[HSE06 hybrid DFT] 4H-SiC (P6_3mc, hexagonal), interstitial hydrogen next to a native carbon interstitial, most stable geometry for each charge state (remark: not checked against measurements): relaxation volume (charge -1, Fermi level at the valence band top) = 13.4 Å³, relaxation volume (charge -1, Fermi level at the conduction band bottom) = 13.1 Å³, slope of the formation energy with tensile biaxial strain in the (001) plane (charge -1, Fermi level at the valence band top) = -435 meV/%, slope of the formation energy with tensile strain under uniaxial stress along [100] (charge -1, Fermi level at the valence band top, minimum over orientations) = -208 meV/%, slope of the formation energy with tensile strain under uniaxial stress along [100] (charge -1, Fermi level at the valence band top, maximum over orientations) = -128 meV/%
[HSE06 hybrid DFT] monoclinic HfO2 (P2_1/c, monoclinic), interstitial hydrogen next to aluminum incorporated on the hafnium sublattice, most stable geometry for each charge state (remark: not checked against measurements): relaxation volume (charge -2, Fermi level at the valence band top) = -0.9 Å³, relaxation volume (charge -2, Fermi level at the conduction band bottom) = -1.1 Å³, slope of the formation energy with tensile biaxial strain in the (001) plane (charge -2, Fermi level at the valence band top) = 51 meV/%, slope of the formation energy with tensile strain under uniaxial stress along [100] (charge -2, Fermi level at the valence band top) = -78 meV/%
[HSE06 hybrid DFT] diamond cubic Si (Fd-3m, cubic), single vacancy next to a substitutional nitrogen impurity, most stable geometry for each charge state (remark: the spin is unsure): relaxation volume (charge -1, Fermi level at the valence band top) = -41.3 Å³, relaxation volume (charge -1, Fermi level at the conduction band bottom) = -38.5 Å³, slope of the formation energy with tensile biaxial strain in the (001) plane (charge -1, Fermi level at the valence band top, minimum over orientations) = 224 meV/%, slope of the formation energy with tensile biaxial strain in the (001) plane (charge -1, Fermi level at the valence band top, maximum over orientations) = 365 meV/%, slope of the formation energy with tensile strain under uniaxial stress along [110] (charge -1, Fermi level at the valence band top, minimum over orientations) = 40 meV/%, slope of the formation energy with tensile strain under uniaxial stress along [110] (charge -1, Fermi level at the valence band top, maximum over orientations) = 300 meV/%
[HSE06 hybrid DFT] wurtzite AlN (P63mc), Be on Al's site, in its lowest form at each charge (remark: not checked against measurements): relaxation volume (charge 0) = -1.9 Å³, slope of the formation energy with tensile biaxial strain in the (001) plane (charge 0) = 66 meV/%, slope of the formation energy with tensile strain under uniaxial stress along [100] (charge 0) = 23 meV/%